Computed values

Formula, Space group, Theory, Result, experimental value
NaMnAsO₄, No. 7, r2SCAN+U, density 3.22 g/cm³, -
indium nitride, -, r2SCAN, density 6.86 g/cm³; cohesive energy 3.69 eV/atom, "density = 6.88 g/cm³ (hexagonal, 298 K), cohesive energy = 3.86 eV per atom (heats of formation)"
LuCo4B, P6/mmm, r2SCAN, density 9.75 g/cm³; energy above competing phases 53 meV/atom; cohesive energy 5.14 eV/atom; states at Fermi level 0.98 per eV per atom, -
Fr₂InBr₅ (francium indium bromide), No. 123, r2SCAN+rVV10, density 4.90 g/cm³; energy above competing phases 26 meV/atom, -
CuC4N3, R-3c, r2SCAN+rVV10, density 2.89 g/cm³; energy above competing phases 570 meV/atom; cohesive energy 5.62 eV/atom, -
orthorhombic perovskite CaVO₃, -, r2SCAN+U+rVV10, density 4.32 g/cm³; energy above competing phases -23 meV/atom, "density = 4.291 g/cm³ (perovskite type, X-ray cell volume)"
TlGdAgTe4, P4/nmm, r2SCAN+rVV10, density 7.89 g/cm³; energy above competing phases -9 meV/atom; cohesive energy 3.57 eV/atom; states at Fermi level 0.23 per eV per atom, -
TcP₄ (technetium phosphide), No. 2, r2SCAN, density 4.62 g/cm³; energy above competing phases 7 meV/atom; cohesive energy 4.45 eV/atom, "TcP4 (r (orthorhombic), Pbca): density = 4.75 g/cm³ (298 K, X-ray density)"